Computed values

crystal & space group & system & functional & remark & result & measured \\
\hline
orthorhombic ZrW$_2$TiSi$_4$ & Pmm2, orthorhombic & - & DFT (PBEsol) & - & density of states within about 0.2 eV of the Fermi level 0.412 states/eV per atom & - \\
LiNO3 & R-3c & +0.75% uniaxial strain along [11-20] & DFT (PBEsol) & - & theoretical smallest direct gap 3.377 eV & - \\
trigonal Ta$_3$WC$_2$ & P$\bar{3}$m1, trigonal & P-3m1 order with 25% unlike pairs & PET-MAD-S 1.6 (machine-learned potential) & - & transverse speed of sound in a polycrystal 2.877 km/s; elastic Debye temperature 402.1 K & - \\
orthorhombic Sc$_2$InAl$_2$N$_5$ & Immm, orthorhombic & at 6 GPa & SevenNet-l3i5 (machine-learned potential) & - & volume 10.5 Å³/atom & - \\
rhombohedral Li$_5$CoF$_8$ & R$\bar{3}$m, rhombohedral & - & PBE+U & - & largest spin moment on one atom 3.260 μB & - \\
monoclinic CsRbI$_8$ & Pc, monoclinic & - & DFT (LDA) & - & volume 41.7 Å³/atom & - \\
LiCaSn2 & F-43m & - & PW91 & - & theoretical band gap 0.00 eV & - \\
MnP-type PtGe & - & - & DFT (PBEsol) & - & density of states within about 0.2 eV of the Fermi level 0.242 states/eV per atom & - \\
Al2TeSe & P3m1 & - & rev-vdW-DF2 & - & volume 28.1 Å³/atom & - \\
L11 CuNi & - & - & PET-OMat-S (machine-learned potential) & - & energy of formation 0.01 eV/atom & - \\
wurtzite CdS & P6$_3$mc, hexagonal & - & DFT (PBE) & - & elastic Debye temperature 218.0 K & Debye temperature = 215 K (from elastic constants, low-temperature limit, T = 0) \\
monoclinic Se & C2/m, monoclinic & - & PBE+D3 & doubtful: the k-mesh, or the interpolation on it, may be too coarse & density of states within about 0.2 eV of the Fermi level 0.323 states/eV per atom; mean Fermi velocity 6.736 10⁵ m/s & - \\
monoclinic IrCu$_3$ & C2/m, monoclinic & - & PET-OMat-S (machine-learned potential) & - & volume 12.7 Å³/atom & - \\
tetragonal CaCoNiBi$_2$ & I$\bar{4}$m2, tetragonal & - & MACE-MPA-0 (machine-learned potential) & doubtful: it relaxed to a cell whose proportions differ from the given one's by over 8% & lowest optical phonon at the zone centre (negative if imaginary) -28.76 cm⁻¹ & - \\
monoclinic Ta$_3$VS$_{10}$ & Pm, monoclinic & - & DFT (PBEsol) & - & volume 26.4 Å³/atom & - \\
CuO & P63mc & - & DFT (LDA) & - & density of states within about 0.2 eV of the Fermi level 1.153 states/eV per atom; mean Fermi velocity 2.233 10⁵ m/s & - \\
monoclinic Ga$_3$PAsSb & Cm, monoclinic & - & hybrid DFT (HSE06) & - & theoretical smallest direct gap 1.289 eV & - \\
tetragonal PbSn$_4$Te$_5$ & I4/mmm, tetragonal & +1% biaxial strain in the (100) plane & DFT (r2SCAN) & - & energy relative to the unstrained cell 1.750 meV/atom; mean in-plane stress, positive in tension 0.850 GPa & - \\
cubic PtAu & Pm$\bar{3}$m, cubic & - & EAM (force field) & - & energy relative to the CuPt type structure -14.59 meV/atom & - \\
tetragonal HfZrO$_4$ & P$\bar{4}$m2, tetragonal & +1% biaxial strain in the (110) plane & DFT (PBE) & - & theoretical smallest direct gap 4.272 eV & - \\
cubic Ga$_4$C & P$\bar{4}$3m, cubic & at 4 GPa & DFT (r2SCAN) & - & density of states within about 0.2 eV of the Fermi level 0.301 states/eV per atom & - \\
rhombohedral PtAgIr$_3$ & R3m, rhombohedral & - & PET-OMAD-S (machine-learned potential) & - & bulk modulus 270 GPa & - \\
Li8SnO6 & R-3 & +2% biaxial strain in the (10-10) plane & rigid-ion Morse (force field) & - & energy relative to the unstrained cell 4.355 meV/atom; mean in-plane stress, positive in tension 3.939 GPa & - \\
cubic TiCo$_2$Mn & Fm$\bar{3}$m, cubic & - & DFT (r2SCAN) & doubtful & density of states within about 0.2 eV of the Fermi level 0.348 states/eV per atom; mean Fermi velocity 4.217 10⁵ m/s; spin polarisation near the Fermi level 76.93 %; largest spin moment on one atom 3.408 μB & - \\